Simulation summary

[1-210] symmetric tilt grain boundary with boundary plane (10-14) in hcp Os | r2SCAN meta-GGA | closest Os-Os approach: 2.52 Å